In2P3N7 (P-421m, no. 113)
functional: r²SCAN
compression modulus: 196 GPa

Fe4CoP4 (Cm)
functional: r²SCAN
net magnetization: 0.0 μB/atom